Simulation summary

r2SCAN+D4 run on GaPo2Sb in R-3m finished: rigidity modulus = 30 GPa, E = 72 GPa
DFT-r2SCAN run on BSiW in P63mc finished: rigidity modulus = 165.6 GPa, E = 406 GPa